Computed values

Calculations on Nb (niobium) (Im-3m, No. 229) (in tension along [110], other stresses relaxed) with r2SCAN (remark: the structure may change to another form before the highest stress; past the first instability in r2SCAN) yield a transverse strain (perpendicular to the load and to [001], at 45% tensile strain) of -7.2 %.
With r2SCAN, we obtain for GaAs (gallium arsenide) (F-43m, No. 216) (in compression along [110], other stresses relaxed) a transverse strain (perpendicular to the load and to [001], at 0.8% compressive strain) of 0.0 %, a transverse strain (perpendicular to the load and to [001], at 2% compressive strain) of 0.0 %, a transverse strain (perpendicular to the load and to [001], at 4% compressive strain) of 0.1 %, a transverse strain (perpendicular to the load and to [001], at 6% compressive strain) of 0.1 %, a transverse strain (perpendicular to the load and to [001], at 8% compressive strain) of 0.2 % and a transverse strain (perpendicular to the load and to [001], at 10% compressive strain) of 0.3 %.
With r2SCAN, we obtain for WSi2 (tungsten disilicide) (I4/mmm, No. 139) (C11b structure, in compression along [100], other stresses relaxed) (remark: past the first instability in r2SCAN) a transverse strain (along [010], at 12% compressive strain) of 4.2 %, a transverse strain (along [010], at 14% compressive strain) of 5.5 % and a transverse strain (along [010], at 14.5% compressive strain) of 6.0 %.